Task: estimate the r2SCAN+rVV10 result for a free-standing ZrO2 slab (parent phase: monoclinic P21/c, orientation: (-101), cation layers: 8) (5 H2O adsorbed on each surface per 35 Å² cell) (remark: not checked against measurements).
Answer: mean cation Bader charge in cation layer 1 (counted from the surface, mean of both faces) 2.67 e, mean cation Bader charge in cation layer 2 (counted from the surface, mean of both faces) 2.68 e, mean cation Bader charge in cation layer 3 (counted from the surface, mean of both faces) 2.67 e and mean cation Bader charge in cation layer 4 (counted from the surface, mean of both faces) 2.67 e